The reaction Si2H6(g) + H* → SiH3* + SiH4(g) (exchange with a surface group; the molecule's Si atom gives one of its own H atoms to the leaving group, and takes the surface's) at a surface Si atom on strained Si(001)-2x1:H (+1.5% in-plane, negative for compression) (A = 2.44 nm² per surface cell) was studied in ωB97M-V//r2SCAN+rVV10 with a CCSD(T) cluster correction (remark: not checked against measurements), where its adsorption energy before reaction (negative if bound) equals -0.49 eV, its reaction energy (from the separated reactants to the separated products) equals -0.34 eV, its reaction energy (from the separated reactants to the adsorbed products, before desorption) equals -0.54 eV and its desorption energy of the gaseous product equals 0.20 eV.